Task: estimate the HISS result for oxygen on the nitrogen site in sinoite (Si2N2O) (M_tot = 0 μ_B at q = -1, M_tot = 1 μ_B at q = -2, metastable state at q = -2) (remark: one charge is never the lowest (negative U); this method missed its lab check).
Answer: (−/2−) double acceptor level above the valence band 7.38 eV and (−/2−) double acceptor level below the conduction band 0.05 eV

Task: estimate the r²SCAN+rVV10 result for polar Pca2₁ HfO2 containing Sc on 6.25% of cation sites together with compensating O-site vacancies on 1.56% of O sites (on a (001) polar-phase template at +3% epitaxial strain, in its own energetically favored orientation, one Hf30Sc2O63 quasirandom configuration).
Answer: crystal volume per cation-sublattice site 34.29 Å^3 and σ_∥ (mean in-plane stress, tensile positive) 8.9 GPa

Task: estimate the DD-r²SCAN result for a pair made of iron incorporated on the gallium sublattice and a gallium-site vacancy in wurtzite GaN [P63mc, hexagonal] (global-minimum configuration found for each charge state) (remark: the spin is unsure; not checked against measurements).
Answer: (0/−) acceptor level above the valence band 1.71 eV, pressure coefficient of the energy separation from the VBM up to the (0/-1) level -1 meV/GPa and rate of change with pressure of E_C − E_T for the (0/-1) level 39 meV/GPa

Task: estimate the r²SCAN ΔSCF on r²SCAN+rVV10 geometries result for a C atom (bonded to 3 H and N; C-N 1.36 Å; one of 2 alike) of intact adsorbed HfCp(NMe2)3 on Ir(111)-(2×2) with 0.25 ML of O in fcc sites (surface concentration Γ = 0.98 nm⁻²) (remark: not checked against measurements).
Answer: ΔBE(C 1s) vs. C bonded to 3 H and N in HfCp(NMe2)3(g) (adsorbate-free surface work function added) -0.32 eV

Q: What does rev-vdW-DF2 with spin-orbit coupling give for a bilayer of GaSe-type Ga2SSe (S-Ga-Ga-Se from the bottom) on GaSe in AbbA BccB stacking (site order bottom to top, uppercase = anion, coherently strained layers) (remark: not checked against measurements)?
A: The E_VBM relative to the top-surface vacuum level, at k = Γ + 0.14(K − Γ) is -5.565 eV, the contribution of layer 1 from the bottom to the valence band maximum is 64 %, the contribution of layer 2 from the bottom to the valence band maximum is 36 %, the E_CBM at Γ w.r.t. the vacuum above the top surface is -4.203 eV, the projected weight of the lowest-energy conduction band state on layer 1 from the bottom is 13 % and the projected weight of the lowest-energy conduction band state on layer 2 from the bottom is 87 %.

Q: What does r²SCAN+rVV10 give for an isolated W adatom on Cu(100) whose top layer contains Ti at a fraction of 1/4 (remark: this method missed its lab check on metal adatoms; the adatom is metastable, as it's lower once it enters or rearranges the surface; the added element's arrangement is assumed)?
A: The adsorption energy relative to the free atom (negative = bound) is -4.666 eV.

Q: What does r2SCAN give for vacancy-assisted potassium migration in cubic Mo [Im-3m, cubic] (substitutional on the Mo site, paired with V_Mo)?
A: The Q_Bader(K), lowest-energy state is 0.47 e, the magnetic moment of K in the lowest-energy state is 0 μB, the defect relaxation volume in the ground state is 1.4 Å^3 and the shortest K-Mo distance in the lowest-energy state is 2.73 Å.

Task: estimate the binary-encounter-Bethe (BEB) theory on G0W0 levels//ωB97X-D3(BJ) result for gaseous GeCl2(NHMe2) (name: dichloro(dimethylamine)germanium) (remark: not checked against measurements).
Answer: electron-impact total ionization cross section (TICS) at 70 eV 19.5 Å², electron-impact total ionization cross section (TICS) at 100 eV 18.6 Å², electron-impact total ionization cross section (TICS) at 200 eV 14.3 Å², electron-impact total ionization cross section (TICS) at 500 eV 8.15 Å² and electron-impact total ionization cross section (TICS) at 1000 eV 4.88 Å²

Q: What does HSE06 on r²SCAN geometries give for a Ga atom (bonded to 5 O; 3.68 Å from the defect) at an O vacancy holding one H (charge +1; as H on metal; the missing O was bonded to 1 In, 2 Ga and 1 Zn; nearest metals Ga at 2.0 Å, Zn at 2.1 Å, In at 2.3 Å, Ga at 2.4 Å and Ga at 3.4 Å) in In-Ga-Zn oxide (amorphous, 2:3:1 metal atomic ratio) (remark: such values missed their lab check; a learned potential made the glass; includes a lasting rearrangement of the glass)?
A: The ⁷¹Ga C_Q is 12.6 MHz.

Q: What does B3LYP-D4/C-PCM give for the second intermediate in the aqueous cleavage of the Si-O bond of SiF-O at a corner of the prism Si6O9, on the edge between its two triangles, whose other corners bear H (a cluster model of SiO2) by HF2⁻ (3 further explicit waters, etchant at 1 mol/L, associative path; at this point: adduct)?
A: The length of the Si–O bond to the leaving group is 1.765 Å.

Task: estimate the LAK on r²SCAN geometries result for a Zn atom (bonded to 3 O; to 4 O without the defect; 2.29 Å from the defect) at an O vacancy (charge +2; the missing O was bonded to 1 Ga and 2 Zn; nearest metals Zn at 2.2 Å, Zn at 2.3 Å, Ga at 2.7 Å, Ga at 3.1 Å and Zn at 3.3 Å) in amorphous Ga-Zn oxide (Ga:Zn = 1:5) (remark: such values missed their lab check; a learned potential made the glass; includes a lasting rearrangement of the glass).
Answer: ⁶⁷Zn quadrupolar coupling constant C_Q 54.6 MHz

Q: What does HISS give for a pair made of niobium incorporated on the hafnium sublattice and silicon incorporated on the hafnium sublattice in monoclinic HfO2 [P21/c, monoclinic] (spin state with total moment 1 μB for defect charge +2 and 0 μB for defect charge +1) (remark: the same atoms are lower as another defect; such values missed their lab check)?
A: The reorganisation energy λ for q = +2, starting at the q = +1 equilibrium geometry is 1.34 eV, the mean number of phonons emitted (Huang–Rhys factor) on relaxing in charge state +2 from the charge +1 geometry is 39, the effective mode energy in charge state +2, one-dimensional +2/+1 configuration coordinate is 29 meV, the reorganisation energy λ for q = +1, starting at the q = +2 equilibrium geometry is 1.56 eV, the mean number of phonons emitted (Huang–Rhys factor) on relaxing in charge state +1 from the charge +2 geometry is 43 and the effective mode energy in charge state +1, one-dimensional +2/+1 configuration coordinate is 32 meV.

Task: estimate the harmonic transition-state theory on r²SCAN+rVV10//rev-vdW-DF2 result for the reaction cyclo[CCCHCHCHCH]* → CHCHCHCCCH* on Si-terminated hexagonal MoSi2(10-11) (remark: the same calculation in rev-vdW-DF2 missed its lab check on barriers).
Answer: common logarithm of the rate constant of the back reaction in s⁻¹ at 300 °C 2.0

Q: What does LAK on r²SCAN geometries give for an O atom (bonded to 2 In and 2 Zn; 3.08 Å from the defect) at interstitial H (charge +1; as a hydroxyl; nearest metals Zn at 2.2 Å, Zn at 2.3 Å, Zn at 2.4 Å, Zn at 2.5 Å and Zn at 2.6 Å) in a-InZnO (In:Zn = 1:5) (remark: such values missed their lab check; a learned potential made the glass)?
A: The ¹⁷O QCC (C_Q) is 2.20 MHz.

Task: estimate the rev-vdW-DF2 result for Al(acac)(CH3)2 adsorbed on Al/Ru-terminated RuAl(110) (acac: acetylacetonate).
Answer: ΔZPVE on adsorption -0.04 eV, net charge of the adsorbed species by Bader analysis -0.99 e, Δφ on adsorption at 1.77 nm² per adsorbate -0.46 eV and highest unscaled harmonic adsorbate frequency ω_max 3035 cm^-1

Task: estimate the r²SCAN+rVV10//rev-vdW-DF2 result for the surface reaction H2O* + Cl* → HCl* + OH* on the Al-terminated Ni2Al3(10-11) surface (remark: the same calculation in rev-vdW-DF2 missed its lab check; a lower minimum lies just before the saddle).
Answer: E_act vs. separately adsorbed reactants 0.87 eV

Task: estimate the HISS result for C replacing O, plus added F, near the interface of an amorphous SiO2 layer on amorphous InGaZnO4 (1.7 angstroms inside the InGaZnO4 (amorphous) from interface 1) (remark: one site in one model; a metastable level in HSE06; the passivant doesn't stay bonded at the defect; includes a wider rearrangement of the stack; an unsure charge correction; the same calculation in HSE06 missed its lab check).
Answer: (+4/+3) charge transition level above the VBM of amorphous InGaZnO4 1.38 eV

Task: estimate the rev-vdW-DF2//r²SCAN+rVV10 result for the removal of one surface atom as CCl2(g) on diamond(111), with one H on each top C atom, after replacing 9.1 H per nm² by Cl (0.88 nm² cell) (remark: not checked against measurements; an upper bound).
Answer: lowest removal energy found among the sites, with any ligands supplied by the surface 7.28 eV

Task: estimate the r²SCAN+rVV10 result for a C atom (bonded to 3 H and Hf) of intact adsorbed Hf(MeCp)2Me(OMe) on amorphous Al2O3 with a surface OH density of 7.2 nm⁻² (surface concentration Γ = 0.45 nm⁻²) (remark: one small patch, and a learned potential made the glass; the surface is metastable, as it has a lower form; a bond of the surface opens).
Answer: shortest C-H bond distance 1.09 Å, largest bonded C–H distance 1.10 Å, C-Hf bond distance 2.30 Å and vertical position with respect to the top non-H surface atom prior to adsorption 3.4 Å

Q: What does r²SCAN with HSE06 band edges give for an interstitial gold atom in HfZrO4 [P-1, triclinic] (ordered alloy, under the most favorable growth conditions for the defect, Δμ_Au = 0 eV relative to the elemental phase) (remark: a lower state may be missing; an unsure finite-size correction; not checked against measurements)?
A: The energy of formation for net charge +3 with the electron chemical potential at the VBM is -1.46 eV.

Q: What does HISS give for near-interfacial V_O defect with one S atom added, a-Al2O3 on a-InGaZnO4 (0.7 angstroms inside the InGaZnO4 (amorphous) from interface 2) (remark: one site in one model; one charge is only metastable; the passivant doesn't stay bonded at the defect; includes a wider rearrangement of the stack; an unsure charge correction; its depth differs with its charge; the same calculation in HSE06 missed its lab check)?
A: The (+4/+3) charge transition level above the VBM of amorphous InGaZnO4 is 5.14 eV.

Q: What does rev-vdW-DF2 give for atomic H on Ni2Si(100) (δ phase, axes b < a < c, Ni-terminated) precovered with 6.7 I per square nanometre (cell cross-section 1.05 nm^2)?
A: The shortest H–Ni bond length between adsorbate and surface is 1.58 Å.

Task: estimate the PBEsol ΔSCF on HSE06 geometries result for a C atom (bonded to 1 C at 1.47 Å and 3 Si at 1.70 to 1.97 Å; bonded to the added C; 5.5 Å into the 4H-SiC from the interface at the Si face (0001) of 4H-SiC) at interstitial C (charge -2; 6.6 Å into the 4H-SiC from the interface at the Si face (0001) of 4H-SiC) in a stack of SiO2/4H-SiC structure with polar interfaces (remark: atoms' shifts narrowly missed their lab check; one small model of the interface).
Answer: shift in the carbon 1s core-electron binding energy from its mean inside the pristine 4H-SiC -2.33 eV, C 1s initial-state shift with respect to the average binding energy in the interior of the 4H-SiC without the defect -2.12 eV and C 1s CLS, final-state part (ref. mean line inside defect-free 4H-SiC) -0.21 eV

Q: What does r2SCAN give for a pair made of silicon incorporated on the lanthanum sublattice and an interstitial hydrogen atom in A-La2O3 (charge 0, Cs symmetry, local vibrational mode: the 7th highest of 7, shared by the defect's H and Si)?
A: The inclination to the c axis of the motion of the silicon atom in the defect is 12 deg.

Q: What does ωB97M-V/C-PCM//B3LYP-D4 give for H3PO4-promoted hydrolysis by water of the Si-O bond of a Si(OH)3-OSi(CH3)3 model cluster (silylated oxide or low-k film), aqueous (3 extra explicit H2O, [etchant] = 1 M, associative pathway) (remark: this method missed its lab check)?
A: The ΔG‡(25 °C, largest rise from reactants or any earlier minimum) is 95.5 kJ mol⁻¹ and the base-10 logarithm of the per-bond Eyring rate in s⁻¹ at 25 °C and an etchant concentration of 1 mol L⁻¹ is -3.9.

Task: estimate the HSE06 result for extra F atom at an interstitial site near the amorphous Al2O3/amorphous InGaZn4O7 interface (amorphous InGaZn4O7 side of interface 1, depth 7.0 Å, bound to 1 In and 1 Zn in the +1 charge state, 1 In and 1 Zn in the -1 state) (remark: one site in one model; a metastable level; the glass itself may hold the carrier; this method missed its lab check; includes rebonding).
Answer: optical (vertical) transition level ε_opt(0→-1) with respect to the valence band maximum of amorphous InGaZn4O7 2.44 eV, reorganization energy in the final charge state, q = 0 → -1 1.55 eV and ΔQ (0/-1) 6.2 amu^½ Å

Task: estimate the ωB97M-V/SMD//B3LYP-D4 result for the aqueous oxidation of the Si-H bond of Si-H on the dimer of a nine-atom cage cut from Si(100) and capped with H (a cluster model of silicon) by H2SO5 (3 extra explicit H2O, preassociated etchant at 1 mol/L, concerted oxidation) (remark: this method missed its lab check).
Answer: electronic energy ΔE of the prereaction complex referenced to the free reactants -23.3 kJ mol⁻¹ and E_el(product complex) − E_el(separated reactants) -456.2 kJ mol⁻¹

Q: What does HSE06 ΔSCF give for an O atom (bonded to 2 Si at 1.63 to 1.66 Å with an angle of 118°; 5.2 Å from the defect's centre; 1.2 Å into the amorphous SiO2 from the interface) at an O vacancy (charge 0; 2.5 Å into the monoclinic HfO2 from the interface) in a stack of m-phase HfO2(001) on an amorphous SiO2 layer (remark: atoms' shifts narrowly missed their lab check; one small model of the interface)?
A: The O 1s core-level shift relative to the same atom in the defect-free structure is -0.05 eV.

Q: What does HSE06 on r²SCAN geometries give for an O atom (bonded to 2 Ga and 1 Zn at 1.84 to 2.09 Å) in amorphous Ga-Zn oxide (Ga:Zn = 2:1) (defect-free, quenched sample 4) (remark: such values missed their lab check; a learned potential made the glass)?
A: The ¹⁷O QCC (C_Q) is 5.93 MHz.

Q: What does rev-vdW-DF2 give for Pt-site Mn in free-standing 1T-PtSe2 single layer?
A: The charge state with the lowest formation energy at midgap E_F is 0.00 e.

Task: estimate the rev-vdW-DF2 result for the band of the antisymmetric N-H stretch of NH2 bonded to Si (the higher in wavenumber of 2 such; one mode per cell) at the reacting site before the step N-H* + SiMe3(NMe2) → N-SiMe3* + HNMe2 on amorphous Si3N4 with 4.3 NH2/nm² and 4.3 NH/nm² (supercell cross-section 1.2 nm²) (remark: such values missed their lab check in r2SCAN+rVV10; one small patch, and a learned potential made the glass).
Answer: vibrational frequency in the harmonic approximation 3500 cm^-1

Q: What does ωB97M-V/SMD//B3LYP-D4 with 12 explicit outer waters plus a DLPNO-CCSD(T) correction found without them give for the dissociation of aqueous [Zr(C2H3O2)2(OH)2(H2O)] into H⁺ and [Zr(C2H3O2)2(OH)3]⁻ (ligand, in any protonation state: acetate) (remark: the same calculation in ωB97M-V/SMD missed its lab check; the method's mean absolute error on like measurements is 1.9 log units)?
A: The pK_a at 25 °C is 5.1.